HSE06 gives monoclinic Cu₄CoSi₂S₇ (C2, No. 5) (remark: not the ground state) an average of the 4 shortest interatomic distances from the Co site of 2.333 Å.